Computed values

With r2SCAN, we obtain for the hexagonal Zr4SiC3 (10-12) surface [P63/mmc, No. 194] a work function of 3.40 eV.

Calculations on tetragonal Ta5WCrC5 [P4/nmm, No. 129] with r2SCAN yield a bulk modulus of 272 GPa.